Simulation summary

* yttrium molybdenum oxide (Y3MoO6) (#148): r²SCAN+U theoretical density 5.35 g/cm3, energy relative to competing phases -6 meV atom⁻¹
* Y3CBi (#65): r²SCAN+rVV10 theoretical density 6.74 g/cm3, energy relative to competing phases -12 meV atom⁻¹, energy of cohesion 5.39 eV/atom, electronic density of states at the Fermi level N(EF) 0.49 per eV per atom
* NaAgPdSe2 (Cmc21): r²SCAN+rVV10 theoretical density 6.44 g/cm3, energy relative to competing phases 25 meV atom⁻¹, energy of cohesion 3.40 eV/atom
* barium molybdenum oxide (Ba3Mo2O8) (#5): r²SCAN+U theoretical density 5.53 g/cm3, energy relative to competing phases 73 meV atom⁻¹
* Sc3Sb2Se (C2/m): r²SCAN+rVV10 theoretical density 5.39 g/cm3, energy relative to competing phases 18 meV atom⁻¹, energy of cohesion 4.84 eV/atom, electronic density of states at the Fermi level N(EF) 0.35 per eV per atom
* calcium iron silicide (CaFe2Si2) (#139): revTPSS theoretical density 4.64 g/cm3, electronic density of states at the Fermi level N(EF) 0.72 per eV per atom
* La-Zn compound LaZn2 (#74): r²SCAN theoretical density 6.75 g/cm3, energy relative to competing phases -47 meV atom⁻¹, energy of cohesion 2.69 eV/atom, electronic density of states at the Fermi level N(EF) 0.87 per eV per atom
* ScPdIn (P-62m): r²SCAN theoretical density 7.61 g/cm3, energy relative to competing phases -11 meV atom⁻¹, energy of cohesion 4.32 eV/atom, electronic density of states at the Fermi level N(EF) 0.71 per eV per atom
* lithium calcium silicate (Li2CaSiO4) (#121): r²SCAN+rVV10 theoretical density 3.00 g/cm3, energy relative to competing phases -26 meV atom⁻¹, energy of cohesion 5.66 eV/atom
* hafnium vanadium silicide (HfVSi) (#129): r²SCAN theoretical density 8.98 g/cm3, energy relative to competing phases -87 meV atom⁻¹, electronic density of states at the Fermi level N(EF) 0.39 per eV per atom
* nickel platinum boride (Ni3Pt2B2) (#12): r²SCAN theoretical density 13.33 g/cm3, energy relative to competing phases 35 meV atom⁻¹, energy of cohesion 5.62 eV/atom, electronic density of states at the Fermi level N(EF) 0.42 per eV per atom
* Ni-Rh-Al compound Ni3RhAl4 (#123): r²SCAN theoretical density 6.62 g/cm3, energy relative to competing phases 12 meV atom⁻¹, energy of cohesion 5.01 eV/atom, electronic density of states at the Fermi level N(EF) 0.33 per eV per atom
* zirconium monogermanide (ZrGe) (#221): r²SCAN theoretical density 7.13 g/cm3, energy relative to competing phases 476 meV atom⁻¹, electronic density of states at the Fermi level N(EF) 1.35 per eV per atom
* zinc beryllium selenide (ZnBe2Se3) (#9): r²SCAN+rVV10 theoretical density 4.74 g/cm3, energy relative to competing phases 12 meV atom⁻¹, energy of cohesion 3.82 eV/atom
* Zn4Sn2O10 (#44): r²SCAN theoretical density 4.34 g/cm3, energy relative to competing phases 312 meV atom⁻¹, energy of cohesion 3.76 eV/atom
* indium monotelluride (InTe) (#140): PBEsol theoretical density 6.61 g/cm3, energy relative to competing phases 31 meV atom⁻¹, electronic density of states at the Fermi level N(EF) 0.11 per eV per atom; vs experimental value: density 6.29 g/cm³ (tetragonal)
* BaHgS2 (Pmc21): r²SCAN theoretical density 5.87 g/cm3, energy relative to competing phases -31 meV atom⁻¹, energy of cohesion 3.49 eV/atom; vs experimental value: density 5.92 g/cm³ (measured density)
* rubidium tetraperoxotantalate (Rb3Ta(O2)4) (#121): r²SCAN theoretical density 4.67 g/cm3, energy relative to competing phases 97 meV atom⁻¹, energy of cohesion 4.31 eV/atom
* magnesium hafnate (MgHfO3) (#161): r²SCAN+rVV10 theoretical density 7.39 g/cm3, energy relative to competing phases 41 meV atom⁻¹, energy of cohesion 6.90 eV/atom
* GeSiSe3 (#12): r²SCAN+D4 theoretical density 4.40 g/cm3, energy relative to competing phases 59 meV atom⁻¹
* cubic gadolinium(III) oxide: r²SCAN theoretical density 7.64 g/cm3, energy relative to competing phases -473 meV atom⁻¹, energy of cohesion 7.03 eV/atom; vs experimental value: density 7.61 g/cm³
* La-Au-Sn compound LaAuSn (#186): r²SCAN theoretical density 9.53 g/cm3, energy relative to competing phases -80 meV atom⁻¹, energy of cohesion 4.49 eV/atom, electronic density of states at the Fermi level N(EF) 0.11 per eV per atom
* ErHSe (#187): r²SCAN+rVV10 theoretical density 8.67 g/cm3, energy relative to competing phases -145 meV atom⁻¹
* Ag-Hg compound Ag3Hg (#194): r²SCAN theoretical density 11.90 g/cm3, energy relative to competing phases 11 meV atom⁻¹, energy of cohesion 2.25 eV/atom, electronic density of states at the Fermi level N(EF) 0.24 per eV per atom; vs experimental value: Ag3Hg (luanheite, hexagonal): density 12.5 g/cm³